Formula & Case & Theory & Remark & Ordinary component of the high-frequency dielectric tensor, E ⊥ c & ion-clamped dielectric constant parallel to c \\
\hline
wurtzite GaN co-doped with Mg (16.7% of cation sites) and Si (16.7% of cation sites) & (0001) growth plane, -2% biaxial strain, disorder represented by a single quasi-random Ga$_{32}$Mg$_{8}$Si$_{8}$N$_{48}$ supercell & DFT-LDA & the same calculation in r2SCAN+rVV10 missed its lab check & 5.20 & 5.52 \\
lanthanum-doped wurtzite GaN (8.33% of cation sites) & zero stress, one Ga$_{44}$La$_{4}$N$_{48}$ special quasirandom structure (SQS) & DFT-LDA & the same calculation in r2SCAN+rVV10 missed its lab check & 6.18 & 6.31 \\
wurtzite GaN with In on 16.7% of the cation sites & (0001) film at +1% biaxial strain, one quasi-random Ga40In8N48 cell & DFT-LDA & the same calculation in r2SCAN+rVV10 missed its lab check & 6.15 & 6.26 \\
lanthanum-doped wurtzite Al$_{0.75}$Sc$_{0.25}$N (8.33% of cation sites) & (0001) growth plane, -2% biaxial strain, disorder represented by a single quasi-random Al$_{32}$Sc$_{12}$La$_{4}$N$_{48}$ supercell & DFT-LDA & the same calculation in r2SCAN+rVV10 missed its lab check & 5.75 & 5.90 \\
gadolinium-doped wurtzite GaN (33.3% of cation sites) & (0001) growth plane, +1% biaxial strain, disorder represented by a single quasi-random Ga$_{32}$Gd$_{16}$N$_{48}$ supercell & r2SCAN meta-GGA & the same calculation in r2SCAN+rVV10 missed its lab check & 6.28 & 6.27 \\
wurtzite AlN with Ga on 12.5% of the cation sites and Y on 12.5% of the cation sites & stress-free, one quasi-random Al36Ga6Y6N48 cell & DFT-LDA & the same calculation in r2SCAN+rVV10 missed its lab check & 5.09 & 5.24 \\
wurtzite AlN co-doped with Ca (8.33% of cation sites) and Ti (8.33% of cation sites) & (0001) growth plane, -3% biaxial strain, disorder represented by a single quasi-random Al$_{40}$Ca$_{4}$Ti$_{4}$N$_{48}$ supercell & r²SCAN+rVV10 & this method missed its lab check & 4.68 & 5.00 \\
boron-doped wurtzite AlN (12.5% of cation sites) & zero stress, one Al$_{42}$B$_{6}$N$_{48}$ special quasirandom structure (SQS) & r²SCAN+rVV10 & this method missed its lab check & 4.30 & 4.49 \\